Computed values

compound	symmetry	system	experiment	theory	remark	result
B3 aluminum antimonide	-	(110)-oriented surface, d_slab = 6.6 Å	bulk AlSb (zincblende, F-43m): band gap = 1.6 eV (0 K)	DFT-r2SCAN	-	calculated band gap 0.21 eV
hexagonal gallium telluride	-	-	GaTe (C2/m): formation enthalpy = -78.8 kJ/mol (298 K, calorimetry)	PBE+D3(BJ)	-	formation energy -0.31 eV/atom
LiNbO3-type ZnGeO3	R3c	(11-20) surface, 5.0 Å film	-	DFT-PBEsol	-	ionization potential 6.51 eV
ordered LiTa0.5Nb0.5O3	R3	neutral O-site vacancy (site 2 of 2), 40-atom cell, μ_i = μ_i(pure element)	-	rVV10	doubtful: it includes the strain energy of another functional's geometry	formation energy 6.32 eV
magnesium gallate	R3m	-	-	DFT-PBE	-	calculated widest gap near the Fermi level 2.569 eV; calculated gap between filled and empty levels 2.569 eV
B2FeNi	Pmn2_1	C incorporated on the B sublattice (next to 2 B, 3 Fe and 4 Ni), site fraction 1/16	-	DFT-PBE	-	substitution energy 1.96 eV
AlInNSb	R3m	-	-	DFT-PBE	-	density of states within about 0.4 eV of the Fermi level 0.230 states/eV per atom
WMo2VS8	Pmm2	As substituting for S (next to 1 Mo and 2 W), 12.5% As	-	r²SCAN+D3(BJ)	-	lattice constant a 3.166 Å; lattice constant c 5.517 Å; mean distance from the doped site to its 3 nearest neighbours 2.577 Å; change in volume per atom 0.550 %
NbS8W3	Cm	-	-	r²SCAN+D3(BJ)	-	volume 18.1 Å³/atom
ordered W0.5Mo0.5Si2	C2/m	(100)-oriented surface, d_slab = 12.2 Å	-	DFT-PBE	-	surface energy 2.31 J/m2
ordered Sn0.5Ge0.25Si0.25O2	C2	-	-	DFT-r2SCAN	-	static dielectric constant 5.6
ordered Ta0.5Nb0.5PO5	P4mm	-	-	AM05	doubtful: it includes the strain energy of another functional's geometry	energy of mixing from TaPO5 and NbPO5 in the P4/nmm structure 0.875 meV/atom
Br2Cl4Li5Na	C2/m	-	-	r²SCAN+D3(BJ)	doubtful: it includes the strain energy of another functional's geometry	formation energy -2.06 eV/atom
MgCuAs	P4/nmm	(001) surface, 18.7 Å film	-	DFT-PBEsol	-	surface energy 0.66 J/m2
La3N4Y	Pm-3m	-	-	DFT-PBEsol	-	volume 17.2 Å³/atom
wurtzite GaAs	P63mc	(11-20) surface, 10.0 Å film	bulk GaAs (F-43m): band gap = 1.5 eV (300 K)	PBE+D4	-	calculated smallest direct gap 1.267 eV